| Formula | Space group | Theory | Remark | Result |
|---|---|---|---|---|
| Au3GaZr2 | Pmm2, #25 | DFT-r2SCAN | - | shortest Au–Ga distance 2.58 Å; d_NN(Au–Au) 2.73 Å; shortest Zr–Au distance 2.98 Å; d_NN(Zr–Zr) 3.00 Å |
| TiVS3 | P21/m | DFT-r2SCAN | - | C11 111 GPa; C12 32.0 GPa; C13 41.3 GPa; C22 155 GPa; C23 40.4 GPa; C33 129 GPa |
| La4Pd2Sn5 | C2/m, #12 | DFT-r2SCAN | - | reflectance at 450 nm 46 %; reflectance at 550 nm 53 %; reflectance at 633 nm 52 %; reflectance at 650 nm 52 % |
| C8H12N6NiO6 | P21/c, #14 | r²SCAN+rVV10 | - | volume per atom 10 Å3/atom |
| AuMnSe2 | R-3m, #166 | DFT-r2SCAN | - | ΔH_f -0.5 eV per atom |
| FeNi3 | Imm2, #44 | DFT-r2SCAN | - | average Bader volume per Fe atom 10.3 Å3; average Bader volume per Ni atom 11.0 Å3 |
| Fe5Hf3Mn3Ta | P3m1, #156 | DFT-r2SCAN | - | orbital-resolved DOS at E_F for Hf 5d (eV⁻¹ per Hf atom) 0.32; orbital-resolved DOS at E_F for Ta 5d (eV⁻¹ per Ta atom) 0.37; orbital-resolved DOS at E_F for Mn 3d (eV⁻¹ per Mn atom) 0.68; orbital-resolved DOS at E_F for Fe 3d (eV⁻¹ per Fe atom) 0.33 |
| AcKSe4 | P4/nbm, #125 | r²SCAN+rVV10 | - | occupied Se 4p band centre relative to the VBM -2.62 eV |
| Cd2Ge2AsP3 | C2 | DFT-r2SCAN | - | electric field gradient (EFG) V_zz at cadmium nuclei 5.49 ×10²¹ V/m²; EFG asymmetry parameter η at the Cd site 0.20; electric field gradient (EFG) V_zz at germanium nuclei 0.33 ×10²¹ V/m²; EFG asymmetry parameter η at the Ge site 0.92; absolute value of eQV_zz/h at the germanium nucleus 1.56 MHz; max. NQR freq. (Ge) 0.241 MHz |
| Al8Au4LaSi | I4/mmm, #139 | DFT-r2SCAN | - | g(E_F) 0.25 per eV per atom |
| Cl3Cs6HI2 | C2/m, #12 | r²SCAN+rVV10 | - | ΔH_f -1.8 eV per atom |
| Pd5SbZn2 | Fmm2, #42 | DFT-r2SCAN | - | orbital-resolved DOS at E_F for Pd 4d (eV⁻¹ per Pd atom) 0.26; orbital-resolved DOS at E_F for Zn 3d (eV⁻¹ per Zn atom) 0.005; orbital-resolved DOS at E_F for Sb 5s (eV⁻¹ per Sb atom) 0.041; orbital-resolved DOS at E_F for Sb 5p (eV⁻¹ per Sb atom) 0.50 |
| Ca5Co3O16Si4 | P-1, #2 | r²SCAN+U shifted to the HSE06 gap | - | lowest photon energy with direct absorption coefficient α_dir ≥ 1 μm⁻¹ 5.26 eV; calculated absorption onset energy minus bandgap 0.68 eV; lowest photon energy with direct absorption coefficient α_dir ≥ 10 μm⁻¹ 6.80 eV; direct optical absorption coefficient α at λ = 589 nm 0.00 per μm; ideal solar cell efficiency η (thickness L = 0.5 μm, direct absorption) 0.0 % |
| Mg2Pt3Zr2 | R3m, #160 | DFT-r2SCAN | - | calculated band-gap energy 0.0 eV |
| Ca3MgPt8 | R3m, #160 | DFT-r2SCAN | - | Drude plasma frequency 4.18 eV; Fermi velocity v_F (rms) 4.46 ×10⁵ m/s; ρ_0 × λ 13.5 ×10⁻¹⁶ Ω m²; minimum unscreened plasma frequency 4.07 eV; maximum plasma frequency 4.23 eV; resistivity–mean free path product along the best axis 13.3 ×10⁻¹⁶ Ω m² |
| Ca6Fe7O24V3 | I-43d, #220 | r²SCAN+U | - | ΔH_f -2.5 eV per atom |
| B4C3Fe4Y3 | I4/mmm, #139 | DFT-r2SCAN | - | electric field gradient (EFG) V_zz at iron nuclei 2.30 ×10²¹ V/m²; EFG asymmetry parameter η at the Fe site 0.55 |
| CsO8PmSe2 | P-3, #147 | DFT-HSE06 | 4f levels left out | calculated min. direct gap 6.20 eV |
| Ir9RhV2 | P4/mmm, #123 | DFT-r2SCAN | - | shortest V–Ir distance 2.65 Å; d_NN(Ir–Ir) 2.68 Å; shortest Rh–Ir distance 2.70 Å |
| Ba2F6Zn | I4/mmm, #139 | DFT-r2SCAN | - | hole effective mass in the ab plane 3.2 m0 |
| Al3Fe | Cmcm, #63 | DFT-r2SCAN | - | reflectance at 450 nm 43 %; reflectance at 550 nm 43 %; reflectance at 633 nm 41 %; reflectance at 650 nm 41 % |
| C6H14N8O2 | C2/c, #15 | r²SCAN+rVV10 | - | average C Bader charge 0.39 e; average H Bader charge 0.29 e; average O Bader charge -1.27 e; average N Bader charge -0.47 e |
| Ta4W3Rh | Pmmm | DFT-r2SCAN | - | ρλ product along the least favorable axis 12.1 ×10⁻¹⁶ Ω m² |
| Cl6PuU | R-3, #148 | r²SCAN+U | - | electron effective mass 8.40 m0 |
| AsSeZr | P4/nmm, #129 | DFT-r2SCAN | - | volume per atom 20 Å3/atom |
| BiO8PPb4 | P-1, #2 | r²SCAN+rVV10 | - | average Bader volume per Pb atom 23.3 Å3; average Bader volume per Bi atom 20.5 Å3; average Bader volume per P atom 2.8 Å3; average Bader volume per O atom 14.4 Å3 |
| BaF6IrLi | P312, #149 | DFT-r2SCAN | - | average Li Bader charge 0.92 e; average Ba Bader charge 1.77 e; average Ir Bader charge 1.72 e; average F Bader charge -0.73 e |
| As4O9Sm2 | P-1, #2 | DFT-r2SCAN | - | shortest As–O distance 1.72 Å; shortest Sm–O distance 2.34 Å |
| Ca5Ga2Ge5 | C2/m, #12 | DFT-r2SCAN | - | ε_2 at 0.5 eV excluding the intraband (Drude) term 26; ε_2 at 0.75 eV excluding the intraband (Drude) term 25; ε_2 at 1 eV excluding the intraband (Drude) term 26; ε_2 at 1.25 eV excluding the intraband (Drude) term 21; ε_2 at 1.5 eV excluding the intraband (Drude) term 16; ε_2 at 2 eV excluding the intraband (Drude) term 21 |
| GaMgMn2O6 | P1, #1 | r²SCAN+U | - | ratio of bulk modulus to shear modulus 2.25; longitudinal elastic wave velocity (v_l) 7.87 km s⁻¹; transverse acoustic velocity 4.16 km s⁻¹; mean sound speed 4.65 km s⁻¹; T_Debye 648 K; lower limit of lattice thermal conductivity 2.0 W/mK |
| Dy3NdS6 | P21/m, #11 | DFT-r2SCAN | - | shortest Dy–S distance 2.66 Å; shortest Nd–S distance 2.90 Å |
| IrMn3Si | P213, #198 | DFT-r2SCAN | - | g(E_F) 0.43 per eV per atom |